When Zr2MoGe2 [P4/mbm] is calculated with MACE-MPA-0 (machine-learned potential), the lowest optical phonon frequency at Γ (imaginary shown as negative) is 36.67 cm^-1.